Calculated properties

Formula & Space group & Functional & Remark & Density of states within about 0.2 eV of the Fermi energy [states/eV per atom] \\
\hline
RuScMg & P-62m & r2SCAN+rVV10 & doubtful & 0.487 \\